When LiCeCu$_{2}$As$_{2}$ (space group P$\bar{3}$m1, trigonal) is calculated with r2SCAN, the A({0001})/A$_{total}$ from the Wulff construction is 16.6 %.
We ran r2SCAN on V$_{3}$GaC$_{2}$ (space group P6$_{3}$/mmc, hexagonal) and found that its A({0001})/A$_{total}$ from the Wulff construction is 18 %.
We ran r2SCAN on LiEuCu2P2 (space group P-3m1) and found that its A({0001})/A$_{total}$ from the Wulff construction is 16.6 %.
When TlSc3N2 (space group P63/mmc) is calculated with r2SCAN, the A({0001})/A$_{total}$ from the Wulff construction is 13.5 %.
We ran r2SCAN on PbSb2O6-type CaSb$_{2}$O$_{6}$ (space group P$\bar{3}$1m, trigonal) and found that its A({0001})/A$_{total}$ from the Wulff construction is 12.7 %.
We ran r2SCAN on Ca$_{5}$Ir$_{3}$O$_{12}$ (space group P$\bar{6}$2m, hexagonal) and found that its A({0001})/A$_{total}$ from the Wulff construction is 0.0 %.
We ran r2SCAN+rVV10 on HfCo3B2 (space group P6/mmm) and found that its A({0001})/A$_{total}$ from the Wulff construction is 0.9 %.
When Er$_{4}$P$_{3}$I (space group P6$_{3}$/mmc, hexagonal) is calculated with r2SCAN, the A({0001})/A$_{total}$ from the Wulff construction is 58.5 %.
We ran r2SCAN on WC-type ZrSe and found that its A({0001})/A$_{total}$ from the Wulff construction is 5.8 %.
We ran r2SCAN+rVV10 on KLa$_{2}$Se$_{3}$ (space group P$\bar{3}$m1, trigonal) and found that its A({0001})/A$_{total}$ from the Wulff construction is 10 %.
When Hf10In3Sb3 (space group P-62m) is calculated with r2SCAN+rVV10, the A({0001})/A$_{total}$ from the Wulff construction is 4.4 %.
We ran r2SCAN on TiTaAlC (space group P$\bar{3}$m1, trigonal) and found that its A({0001})/A$_{total}$ from the Wulff construction is 18.1 %.
We ran r2SCAN on Nb$_{3}$GaC$_{2}$ (space group P6$_{3}$/mmc, hexagonal) and found that its A({0001})/A$_{total}$ from the Wulff construction is 15.7 %.
We ran r2SCAN on ScIr$_{2}$O$_{6}$ (space group P2$_{1}$/m, monoclinic) and found that its A({0001})/A$_{total}$ from the Wulff construction is 3.9 %.
We ran r2SCAN+rVV10 on Nb3S4 (space group P63/m) and found that its A({0001})/A$_{total}$ from the Wulff construction is 0.0 %.
When PbSb2O6 (space group P-31m) is calculated with r2SCAN, the A({0001})/A$_{total}$ from the Wulff construction is 33 %.
When KNi3Ge2 (space group P63/mmc) is calculated with r2SCAN, the A({0001})/A$_{total}$ from the Wulff construction is 40.1 %.
When Cs3Bi2Br9 (space group P-3m1) is calculated with r2SCAN+rVV10, the A({0001})/A$_{total}$ from the Wulff construction is 33.8 %.
We ran r2SCAN on Zn₂KF₆ (space group P3̄1m, no. 162) and found that its A({0001})/A$_{total}$ from the Wulff construction is 3.7 %.
We ran r2SCAN on Ni2Ga (space group P63/mmc) and found that its A({0001})/A$_{total}$ from the Wulff construction is 5.7 %.
We ran r2SCAN on BiInO$_{2}$ (space group P6$_{3}$/mmc, hexagonal) and found that its A({0001})/A$_{total}$ from the Wulff construction is 0.5 %.
When VCrGeC (space group P$\bar{3}$m1, trigonal) is calculated with r2SCAN, the A({0001})/A$_{total}$ from the Wulff construction is 14.1 %.
We ran r2SCAN on theta-TaN (space group P$\bar{6}$m2, hexagonal) and found that its A({0001})/A$_{total}$ from the Wulff construction is 2 %.
We ran r2SCAN+rVV10 on Y$_{10}$Tl$_{3}$Sb$_{3}$ (space group P$\bar{6}$2m, hexagonal) and found that its A({0001})/A$_{total}$ from the Wulff construction is 9.3 %.